First-principles data

When the reaction [C4H9S]* + MoF6 → F* + [C4H9S]MoF5* at a full inhibitor layer of butanethiol (bound by BuSH → C4H9S* + ½ H2; 5.9 per nm²) on bare (110) face of molybdenum (cell footprint 1.54 nm²) is calculated with optB88-vdW//r2SCAN+rVV10 (remark: not checked against measurements), the reaction energy (from the separated reactants to the adsorbed products) is -0.86 eV and the reaction energy (from the separated reactants to the separated products) is 2.12 eV.
We ran transition-state theory on rev-vdW-DF2//r2SCAN+rVV10 on H2 adsorbed on amorphous Si3N4 with 4.3 NH2 and 4.3 NH per nm², carrying the product of N-H* + Ru(cymene)(chd) → N-Ru(cymene)(chd·H)* (at a gas pressure of 10 Pa, in a 1.16 nm² simulation cell) (remark: not checked against measurements; one patch of a glass that a learned potential made; the reference surface relaxed to a lower form; the slab has a lower form) and found that its log10 of the equilibrium fractional coverage by the intact molecule, ignoring reactions (250 °C) is -8.5.
We ran r2SCAN+rVV10 on the reaction O-H* + Mo(NMe2)4 → O-Mo(NMe2)3* + HNMe2 (Mo(NMe2)4 = tetrakis(dimethylamido)molybdenum) on a-HfO₂ with an OH site density of 6.7 sites/nm² (cell footprint 1.19 nm²) (remark: its electronic state is in doubt; one patch of a glass that a learned potential made) and found that its Bader charge of the reacting O atom at the transition state is -1.29 e, its Bader charge of the reacting H atom at the transition state is 0.56 e, its Bader charge of the reacting Mo atom at the transition state is 2.00 e and its Bader charge of the reacting N atom at the transition state is -1.19 e.
We ran transition-state theory on r2SCAN+rVV10 on the reaction [C2H3O2]* + Ru(C6H6)(chd) → [C2H3O2]Ru(C6H6)* + chd (Ru(C6H6)(chd) = (benzene)(1,3-cyclohexadiene)ruthenium) at a full inhibitor layer of acetic acid (bound by AcOH → C2H3O2* + ½ H2; 7.6 per nm²), less one molecule per cell, on bare (0001) face of ruthenium (at a gas pressure of 10 Pa, in a 1.57 nm² simulation cell) (remark: not checked against measurements; from a constrained structure, not a true saddle; with estimated vibrations) and found that its log10 of the net rate per site in s⁻¹, ignoring competing reactions (150 °C) is -27.0 and its log10 of the net rate per site in s⁻¹, ignoring competing reactions (250 °C) is -22.0.
When bis(cyclopentadienyl)dimethylhafnium adsorbed on a full inhibitor layer of butanethiol (bound by BuSH → C4H9S* + ½ H2; 6.1 per nm²), less one molecule per cell, on bare (110) face of tungsten (cell footprint 1.48 nm²) is calculated with rev-vdW-DF2//r2SCAN+rVV10 (remark: not checked against measurements; the reference layer relaxed to a lower form), the molecular adsorption energy (negative if bound) is -0.52 eV.
When the reaction Mo(CO)6 → Mo(CO)5* + CO* at a full inhibitor layer of thiophene (bound by thiophene → C4H3S* + ½ H2; 3.9 per nm²) on pristine TiN(100) (at a gas pressure of 10 Pa, in a 1.78 nm² simulation cell) is calculated with transition-state theory on optB88-vdW//r2SCAN+rVV10 (remark: not checked against measurements; from a constrained structure, not a true saddle; its electronic state is in doubt; the inhibitors move aside, over an unknown barrier; with estimated vibrations), the log10 of the rate constant of the reaction from the adsorbed state in s⁻¹ (250 °C) is -14.9.
When the reaction O-H* + MoO2Cl2 → O-MoO2Cl* + HCl at a full inhibitor layer of (dimethylamino)dimethyl(3,3,3-trifluoropropyl)silane (bound by SiMe2(C2H4CF3)(NMe2) + H* → SiC5H10F3* + C2H7N; 2.1 per nm²), less one molecule per cell, on amorphous SiO2 with 4.1 OH per nm² (1.45 nm² cell) is calculated with r2SCAN+rVV10 (remark: one patch of a glass that a learned potential made; the slab has a lower form), the reacting H-Cl distance at the transition state is 1.53 Å, the reacting Mo-O distance at the transition state is 1.94 Å, the reacting O-H distance at the transition state (shortest of 3) is 0.99 Å, the reacting O-H distance at the transition state (longest of 3) is 1.63 Å and the reacting Mo-Cl distance at the transition state is 2.82 Å.
We ran transition-state theory on rev-vdW-DF2//r2SCAN+rVV10 on the reaction [C8H17O3P]H* + MoO2Cl2 → [C8H17O3P]MoO2Cl* + HCl at a full inhibitor layer of octylphosphonic acid (bound by OctPO3H2 → OctPO3H2*; 4.5 per nm²), less one molecule per cell, on a-Al₂O₃ with an OH site density of 7.2 sites/nm² (at a gas pressure of 10 Pa, in a 1.11 nm² simulation cell) (remark: not checked against measurements; from a constrained structure, not a true saddle; one patch of a glass that a learned potential made; the products lie above the transition state; the reference layer relaxed to a lower form; the slab has a lower form; with estimated vibrations) and found that its Arrhenius activation energy of the reaction from the adsorbed state (400 °C) is 0.50 eV, its log10 of the rate constant of the reaction from the adsorbed state in s⁻¹ (400 °C) is 9.5 and its log10 of the reaction probability per collision (400 °C) is -4.7.